1. Ba2PbF6 (Immm), (100) slab, 8.6-Å-thick slab: HISS computed band gap 6.8 eV
2. Sc2Zr2N3 (C2/m): HSE06 computed band gap 0.0 eV
3. Hf2Bi3Sb3 (Cm): HSE06 computed band gap 0.0 eV
4. Au2CdSiSe4 (Pmn21): PBEsol computed band gap 0.7 eV
5. La2Au3CuAl4 (P-4m2): r2SCAN+SOC computed band gap 0.0 eV
6. CsClF2 (C2/m), (100) slab, 12.5-Å-thick slab: HSE06 computed band gap 5.7 eV
7. AgCuS6 (C2/m), sheet, 2-layer stack: HISS computed band gap 0.0 eV
8. LaPtGeSi (P21/m), (110) slab, 9.0-Å-thick slab: PBEsol computed band gap 0.0 eV